Calculated properties

compound  theory  remark  reaction energy with each species adsorbed separately [eV]
formation of cyclo[CH(O)CHCH2CHCHCH]* and H* from cyclo[CH(O)CHCH2CH2CHCH]* on the Ir(211) facet  optB88-vdW//rev-vdW-DF2  not checked against measurements  -0.65